Calculated properties

With HSE06 (partly with r2SCAN force constants) + T-matrix and Boltzmann transport, we obtain for hydrogen substituting for oxygen (H_O) in monoclinic HfO2 (orientation average for 1×10²⁰ defects per cm³ of charge +1 on 3-coordinated O sites, excluding phonon scattering by free carriers) (remark: the same calculation in r2SCAN missed its lab check on dopants that give free carriers; the defect's scattering is probably a little low; the host's anharmonic force constants fit less well than usual) a lattice thermal conductivity at 300 K (with only the defect's force-constant change) of 12.0 W/(m K).
With rev-vdW-DF2, we obtain for the reaction CHCC* → CCC* + H* on Si-terminated ZrSi2(021) (axes c < a < b) (remark: not checked against measurements) a reaction energy (each species adsorbed separately) of 0.41 eV.
With r2SCAN+rVV10, we obtain for an unsupported 8-cation-layer ZrO2 (100) slab cleaved from the tetragonal P42/nmc phase (both surfaces with 3 × (2 F in place of one O) per 37 Å² cell each, indexed to a 3.6 Å × 3.6 Å × 5.2 Å cell) (remark: not checked against measurements; it may have no barrier to the lower form; only metastable) a polar displacement of the cations relative to the anions in the film's middle (in-plane magnitude) of 0.065 Å and a polar displacement of the cations relative to the anions in the film's middle (out-of-plane magnitude) of 0.026 Å.
Calculations on the reaction Y* + 3 F* + 3 SiCl4(g) → Y vacancy + YCl3(g) + 3 SiFCl3(g) at a top Y atom (originally bonded to 8 F) on (010) surface of YF3 (in-plane supercell area: 1.66 nm2) with r2SCAN+rVV10 (remark: this method missed its lab check on which materials etch) yield an overall reaction energy per atom removed of 5.05 eV.
Calculations on the gas-phase reaction HfCl4 + Si(NH2)4 → Hf(NH2)Cl3 + SiCl(NH2)3 (second reactant: a molecular model of an amino group; surface modeled: silicon nitride) with ωB97X-D3(BJ) yield a Hf-N distance (new bond in the first product) of 2.00 Å, a Hf-N Mayer bond order (new bond in the first product) of 1.21, a Hirshfeld charge on the Hf in the first product of 0.70 e, a Si-Cl distance (new bond in the second product) of 2.07 Å, a Si-Cl Mayer bond order (new bond in the second product) of 1.10 and a Hirshfeld charge on the Si in the second product of 0.44 e.
With harmonic transition-state theory on rev-vdW-DF2, we obtain for the reaction Ti(CH3CH(CH3)O)* + H* → Ti* + CH3CH(CH3)OH* on Si-terminated C49-TiSi2(021) (axes a < c < b) (remark: this method missed its lab check on barriers; only an estimate, as no saddle converged) a log10 of the forward rate constant in s⁻¹ (200 °C, per site at unit coverages) of -11.6, a log10 of the forward rate constant in s⁻¹ (300 °C, per site at unit coverages) of -7.3, a log10 of the forward rate constant in s⁻¹ (400 °C, per site at unit coverages) of -4.3 and a log10 of the backward rate constant in s⁻¹ (300 °C, per site at unit coverages) of 10.3.
With r2SCAN+rVV10, we obtain for an isolated Mo adatom on Mo(110) with in-surface Ni at a concentration of 1/4 ML (remark: the added element's arrangement is assumed) a distance to the nearest Ni atom (at its lowest site) of 2.34 Å, a height above the clean surface's outermost atom (at its lowest site) of 1.44 Å, a Bader charge (at its lowest site) of -0.02 e and a magnitude of its Hirshfeld spin moment (at its lowest site) of 0.00 μB.
Calculations on a Ge dangling bond (backed by three Ge) with added F near the interface of Al2O3 on Ge(001) (0.5 Å into the Ge from interface 2, the lower (001) face of Ge against Al2O3) with HSE06 (remark: one site in one model; shallow levels aren't counted; a lower structure may be missing; the defect moves or rebonds away from this site) yield a stable charge across the gap of Ge of 0.00 e.
With harmonic transition-state theory on r2SCAN+rVV10//rev-vdW-DF2, we obtain for the reaction RhO(cod)* → Rh(cod)* + O* on Rh(111) (cod: 1,5-cyclooctadiene) (remark: the same calculation in rev-vdW-DF2 missed its lab check on barriers; the slab's lower magnetic state isn't used) a log10 of the forward rate constant in s⁻¹ (200 °C) of 11.5, a log10 of the forward rate constant in s⁻¹ (300 °C) of 11.7, a log10 of the forward rate constant in s⁻¹ (400 °C) of 11.9 and a log10 of the backward rate constant in s⁻¹ (300 °C, per site at unit coverages) of 10.4.
Calculations on an As dangling bond with two Ga and one Al back bonds near the interface between Al2O3 and As-terminated GaAs(001) (1.0 Å into the GaAs from interface 2, the lower As-terminated (001) face of GaAs against Al2O3, total charge 0, reaction: As• + H2 → As-H + H) with LC-ωPBE (remark: one path at one site in one model; the released atom ends up bonded, not free; not checked against measurements) yield an energy of the initial state relative to the neutral passivated site alone and a free H atom of -1.30 eV and an energy of the transition state relative to the neutral passivated site alone and a free H atom of -0.49 eV.
Calculations on the aluminum vacancy (V_Al) in AlN (charge 0, spin 3/2, about C3v symmetry, nucleus: Al with 4 N at 1.86 to 1.91 Å, 3.13 Å from the atom with the most spin, mean of 3 alike) with DD-PBE0 on HSE06 geometries yield a quadrupole coupling eQVzz/h of ²⁷Al of 4.05 MHz and a net spin on the atom (in its Voronoi cell) of -0.002 electrons.
Calculations on a Ga atom (bonded to 5 O at 1.88 to 2.00 Å) in low-density amorphous structure of InGaZnO4 at 5.53 grams per cubic centimetre (quenched sample no. 3, free of defects) with HSE06 on r2SCAN geometries (remark: such values missed their lab check; a learned potential made the glass; the sign means little, as η is near 1) yield a quadrupole coupling C_Q of ⁷¹Ga of -10.9 MHz.
Calculations on one He atom in silicon oxycarbide (amorphous, 9 at% C, 0 at% H, model formula Si42C10O64) (closest guest–host pair He···O at 2.87 Å, in one cell's bottleneck, bounded by a ring of 12 Si, 1 C and 11 O and centred 2.86 Å from the nearest atom of the glass without the guest) with rev-vdW-DF2 on r2SCAN+rVV10 geometries (remark: not checked against measurements; the glass is a bond-switching model; the top is approximate, as no saddle converged) yield a barrier to permeation (highest point of the easiest path through the glass, relative to the free gas) of -0.03 eV and a barrier to diffusion (highest point of the easiest path through the glass, relative to the lowest site) of 0.03 eV.
With PBE0-D3(BJ)//ωB97X-D3(BJ), we obtain for gaseous Pt(OH)2 (name: dihydroxoplatinum) (remark: not checked against measurements) an anion vertical detachment energy of 2.62 eV.
With RPBE//rev-vdW-DF2, we obtain for CH3CH2CH* → CH3CH2C* + H* on the N-terminated ε-TaN(10-11) surface an activation barrier from the adsorbed reactant of 0.51 eV.
Calculations on the gas-phase dissociation Nb(NtBu)F3⁻ → NbF3⁻ + NtBu with ωB97M-V//ωB97X-D3(BJ) (remark: not checked against measurements; a ground state's spin is unsure) yield a dissociation energy at 0 K of 5.32 eV.
Calculations on an anatase TiO2 supercell of 8 formula units with 2 Al and 2 Sb substituting for Ti (most stable of the configurations tested, unstressed C2/m structure) with r2SCAN+rVV10 (remark: not checked against measurements) yield an effective coordination number of Al of 5.9, a largest displacement of Al from its ideal site of 0.06 Å, a mean bond length of Sb of 1.972 Å, a shortest bond of Sb of 1.930 Å, an effective coordination number of Sb of 6 and a largest displacement of Sb from its ideal site of 0.06 Å.
Calculations on the gas-phase reaction Y(NiPr2)3 → YH(NiPr2)2 + iPrN=CMe2 with PBE0-D3(BJ) yield a magnitude of the transition state's imaginary frequency of 315 cm-1, a C-H distance in the transition state (breaking bond) of 2.036 Å, a Y-N distance in the transition state (breaking bond) of 2.380 Å and a Y-H distance in the transition state (forming bond) of 2.090 Å.
With r²SCAN, we obtain for interstitial magnesium (Mg_i) in cubic CaF2 a Bader charge of the Mg atom (defect charge +2) of 1.79 e.
Calculations on the gas-phase dissociative electron attachment e⁻ + RuF5 → RuF4⁻ + F with PBE0-D3(BJ)//ωB97X-D3(BJ) (remark: not checked against measurements) yield a thermochemical threshold energy at 0 K of -1.70 eV.
Calculations on the iron–copper neutral-atom pair in isolation (lowest-lying state found, measured from the free-atom dissociation limit) with scalar-relativistic Hartree-Fock (remark: not checked against measurements) yield an interaction energy (0.25 Å apart) of 8052.0 eV, an interaction energy (0.3 Å apart) of 5210.3 eV, an interaction energy (0.35 Å apart) of 3559.3 eV, an interaction energy (0.4 Å apart) of 2484.0 eV, an interaction energy (0.45 Å apart) of 1699.5 eV and an interaction energy (0.5 Å apart) of 1185.6 eV.
With B3LYP-D4/C-PCM, we obtain for the second intermediate in the aqueous cleavage of the Si-O bond of Si(OH)2F-OSiH3 (a cluster model of SiO2) by water (helped by H2SO4) (3 further explicit waters, etchant at 1 mol/L, its parts already together, associative path; at this point: adduct) a Si-O distance (bond to the leaving group) of 1.773 Å.
Calculations on Hf4CuSi4 in C2/m (r2SCAN structure, axes b < c < a) with PBEsol + Boltzmann transport with a constant mean free path (remark: the same calculation in r2SCAN missed its lab check) yield an apparent carrier density from the size of the mean Hall coefficient at 295 K of 0.964 ×10²² cm⁻³ and a Hall mobility at 295 K per nm of mean free path of 3.05 cm²/(V s).
With r2SCAN on HSE06 geometries, we obtain for nickel substituting for gallium (Ni_Ga) in GaN (charge -1, spin 1, about C1 symmetry, nucleus: N with 3 Ga at 1.90 to 1.92 Å and 1 Ni at 2.01 Å, 2.01 Å from the atom with the most spin, the higher in isotropic coupling's size of 2 such) (remark: in a test radical the isotropic part was over 25% off the all-electron value) an isotropic ¹⁴N hyperfine coupling a of 9.72 MHz and an axial ¹⁴N hyperfine coupling b (A∥ = a + 2b) of 2.16 MHz.